1. MgNiP2O7 (No. 5): r2SCAN+U ΔHf -2.48 eV/atom
2. Cs2Zn3F8 (No. 65): r²SCAN net magnetization 0.00 Bohr magnetons per atom
3. CaTi2O4 (No. 63): r²SCAN 633 nm reflectivity contrast between light polarizations 25 points, average interband ε2 from 800 to 2500 nm 8.2, volume-normalized absorption cross-section of a small spherical particle in water, averaged over λ = 700–1350 nm 16.2 μm² per μm³, volume-normalized absorption cross-section of a small spherical particle in water, averaged over λ = 400–700 nm 24.7 μm² per μm³
4. alpha-quartz GeO2 (P3121): HSE06 net magnetization 0.00 Bohr magnetons per atom
5. SrIrP (No. 198): the Boltzmann equation for a metal (r2SCAN, scaled by Ziman's formula, with PBEsol's spin-orbit correction) phonon contribution to the resistivity at 77 K from Ziman's formula with the r2SCAN functional and any spin-orbit coupling (SOC) correction 6.95 μΩ-cm
6. kesterite Ag2ZnGeS4 (I-4): HSEsol (remark: without LO-TO splitting) maximum zone-center phonon frequency (no LO-TO splitting) 392 cm^-1
7. Ag2CdSiSe2S2 (No. 5): r²SCAN ΔHf -0.50 eV/atom
8. RuSn2 (No. 140): Ziman's formula (on r2SCAN's electron-phonon coupling, with PBEsol's spin-orbit correction) (1/ρ)(dρ/dT) of the phonon-limited resistivity at 300 K in r2SCAN with any SOC correction 0.347 % per K
9. MgHgTe2 (No. 160): r²SCAN ρ 5.76 g/cm^3, decomposition energy (negative if stable) 11 meV/atom, crystal binding energy relative to isolated atoms 2.30 eV/atom
10. La5AsTe4 (No. 71): r²SCAN electrical resistivity due to phonon scattering at 300 K in the direction of highest conductivity, calculated with r²SCAN 26.18 μΩ-cm, r2SCAN electrical resistivity anisotropy ratio (max/min) 1.09, phonon-limited resistivity at 77 K from the Ziman formula (r2SCAN) 5.77 μΩ-cm, temperature coefficient of resistivity (TCR) due to electron-phonon scattering at 300 K, calculated with r2SCAN 0.344 % per K, Drude mean free time of electrons at 300 K from the r2SCAN functional 9.2 fs, r2SCAN plasma frequency 4.39 eV
11. gadolinium pyrosilicate (No. 14): HSE06 calculated Eg (direct) 6.43 eV
12. Ho2Hg (I4/mmm): r2SCAN, from the optical spectrum Drude plasma frequency 3.38 eV